* unsupported (111) thin film of fluorite-structured CeO₂ (Fm-3m) with 6 cation layers, p(1×2), clean surfaces, 1 Hf on Ce sites per 102 Å², dopants in the top cation layer: LDA on r²SCAN+rVV10 geometries (remark: not checked against measurements) solution energy (taking up monoclinic HfO2 and giving off fluorite CeO2) 0.983 eV per Hf, Δ(E_vac,near − E_vac,far) on doping (faces near to and far from the dopants) 0.03 eV
* a free-standing (0001) film of 6 cation layers cut from hexagonal (P-3m1) La2O3, indexed on a 3.9 × 3.9 × 6.1 Å cell, 2×2 cell, bare, doped with 1 Hf for La and 1 N for O per 53 Å² cell, dopants in the middle layers: r²SCAN+rVV10 (remark: not checked against measurements) solution energy (taking up monoclinic HfO2 and NH3 and giving off hexagonal La2O3 and H2O) 3.826 eV per Hf, vacuum-level step change abs(ΔE_vac(doped) − ΔE_vac(undoped)) 0.31 eV